First-principles data

Within N12-SX, zinc substituting for nickel in NiCoY$_{2}$O$_{6}$ (#148) (1 out of 4) is found to have a computed largest energy gap near the Fermi level of 1.512 eV, a computed gap between the highest occupied and lowest unoccupied levels of 1.512 eV, a total spin moment per cell of 10 Bohr magnetons and a largest local magnetic moment (spin contribution) of 1.623 Bohr magnetons.

A neutral chlorine antisite on the manganese site in cesium manganese chloride (#221) (supercell of 30 atoms) was studied in DFT (LDA), where its computed largest energy gap near the Fermi level equals 0.838 eV and its computed gap between the highest occupied and lowest unoccupied levels equals 0.000 eV.

Te substituting for As in Be2Si2P3As (C2) (1 in 6) was studied in r2SCAN+D3(BJ), where its computed largest energy gap near the Fermi level equals 1.122 eV and its computed gap between the highest occupied and lowest unoccupied levels equals 0.000 eV.

Within DFT-HSE06, tin substituting for silicon (site 4 of 4) in Si$_{7}$C$_{2}$Ge$_{5}$ (#5) (1 out of 21) is found to have a computed largest energy gap near the Fermi level of 1.001 eV and a computed gap between the highest occupied and lowest unoccupied levels of 1.001 eV.

A neutral phosphorus vacancy defect in Ca$_{5}$P$_{3}$H (#193) (supercell of 36 atoms) was studied in r2SCAN+rVV10, where its computed largest energy gap near the Fermi level equals 1.004 eV and its computed gap between the highest occupied and lowest unoccupied levels equals 0.000 eV.

Within DFT-HSE06, tin substituting for bismuth (next to 6 Te) in GeBi$_{4}$STe$_{6}$ (#164) (1 out of 12) is found to have a computed largest energy gap near the Fermi level of 0.509 eV and a computed gap between the highest occupied and lowest unoccupied levels of 0.000 eV.

Barium substituting for potassium in TiAg$_{2}$K$_{2}$Se$_{4}$ (#21) (1 out of 8) was studied in PBEsol0, where its computed largest energy gap near the Fermi level equals 1.453 eV, its computed gap between the highest occupied and lowest unoccupied levels equals 0.918 eV, its total spin moment per cell equals 1 Bohr magnetons and its largest local magnetic moment (spin contribution) equals 0.406 Bohr magnetons.

Thallium substituting for silicon in a sheet of ScSiSe$_{3}$ (1 out of 8) was studied in HISS, where its computed largest energy gap near the Fermi level equals 1.344 eV, its computed gap between the highest occupied and lowest unoccupied levels equals 1.344 eV, its total spin moment per cell equals 1 Bohr magnetons and its largest local magnetic moment (spin contribution) equals 0.180 Bohr magnetons.